Computed values

- B diffusion along the Rh Σ5(001) twist GB (fcc): r2SCAN (remark: this method missed its lab check; may depend on the cell's width) segregation energy from its most stable site in bulk Rh (negative if bound) -0.95 eV